DFT results

Calculations on InSn$_{2}$NbO$_{6}$ in P4/mmm, #123 with DFT (PBE) yield an electron effective mass of 0.43 m₀.